Computed values

## amorphous In2O3, one H2 molecule, at one cell's bottleneck, in a ring of 4 In and 4 O atoms, centred 1.74 Å from the nearest atom of the undisturbed glass, closest contact H to O 1.67 Å, at the transition state
r2SCAN+rVV10 results
remark: a learned potential made the glass; bonds of the glass change; for the intact gas, which may also react with the glass
net AIM charge on the molecule: -0.02 e
bond length r of the molecule: 0.766 Å
maximum host-atom displacement: 1.01 Å
strain energy E_strain of the host glass: 0.90 eV
residual deformation energy of the host after guest removal: 0.45 eV

## amorphous SiO2 of ordinary density, built by bond switching, one NO molecule, at one cell's bottleneck, in a ring of 7 Si and 7 O atoms, centred 2.33 Å from the nearest atom of the undisturbed glass, closest contact N to O 2.56 Å, at the transition state
r2SCAN+rVV10 results
remark: the glass is a bond-switching model; the search can miss sites where the gas takes an electron or reacts
net AIM charge on the molecule: -0.04 e
fraction of the free-molecule spin retained on the molecule: 0.97
bond length r of the molecule: 1.166 Å
maximum host-atom displacement: 0.20 Å
strain energy E_strain of the host glass: 0.16 eV

## glassy Al2O3, one triplet O2 molecule, at the top of the barrier in one periodic cell's bottleneck, closest contact 1.92 Å between O of the gas and Al of the glass, opening centred 1.63 Å from the nearest atom of the undisturbed structure
r2SCAN+rVV10 results
remark: a learned potential made the glass; bonds of the glass change; the search can miss sites where the gas takes an electron or reacts; for the intact gas, which may also react with the glass; the gas reacts beyond the saddle; the gas is partly an ion, which semilocal DFT favours; some of the gas's spin passes to the glass; a lower path may be missing
net AIM charge on the molecule: -0.78 e
fraction of the free-molecule spin retained on the molecule: 0.61
bond length r of the molecule: 1.329 Å
maximum host-atom displacement: 1.68 Å
strain energy E_strain of the host glass: 2.97 eV

## glassy HfAl2O5, one N2 molecule, at one cell's bottleneck, in a ring of 3 Al, 2 Hf and 5 O atoms, centred 1.62 Å from the nearest atom of the undisturbed glass, closest contact N to O 2.20 Å, at the transition state
r2SCAN+rVV10 results
remark: a learned potential made the glass; bonds of the glass change; for the intact gas, which may also react with the glass
net AIM charge on the molecule: -0.27 e
bond length r of the molecule: 1.131 Å
maximum host-atom displacement: 0.77 Å
strain energy E_strain of the host glass: 1.82 eV

## glassy La2Si2O7, one N2 molecule, at one cell's bottleneck, in a ring of 2 La, 3 Si and 5 O atoms, centred 0.7 Å from the nearest atom of the undisturbed glass, closest contact N to O 2.47 Å, at the transition state
r2SCAN+rVV10 results
remark: a learned potential made the glass; bonds of the glass change
net AIM charge on the molecule: -0.11 e
bond length r of the molecule: 1.122 Å
maximum host-atom displacement: 2.22 Å
strain energy E_strain of the host glass: 1.41 eV
residual deformation energy of the host after guest removal: 0.12 eV

## glassy Na2Si2O5, one H2O molecule, site of lowest insertion energy in one supercell, nearest atom of the unperturbed glass 1.88 Å from its center, tightest contact H–O 1.55 Å, thermal motion neglected
r2SCAN+rVV10 results
remark: a learned potential made the glass; bonds of the glass change; for the intact gas, which may also react with the glass
net AIM charge on the molecule: -0.08 e
maximum intramolecular bond length d_max: 1.011 Å
maximum host-atom displacement: 1.96 Å
strain energy E_strain of the host glass: 0.41 eV
residual deformation energy of the host after guest removal: 0.11 eV

## phosphosilicate glass with one P to eight Si (modelled as Si32P4O74), one NO molecule, at one cell's bottleneck, in a ring of 6 Si, 2 P and 8 O atoms, centred 1.5 Å from the nearest atom of the undisturbed glass, closest contact N to O 2.16 Å, at the transition state
r2SCAN+rVV10 results
remark: the glass is a bond-switching model; the search can miss sites where the gas takes an electron or reacts
net AIM charge on the molecule: -0.11 e
fraction of the free-molecule spin retained on the molecule: 0.99
bond length r of the molecule: 1.179 Å
maximum host-atom displacement: 0.91 Å
strain energy E_strain of the host glass: 0.49 eV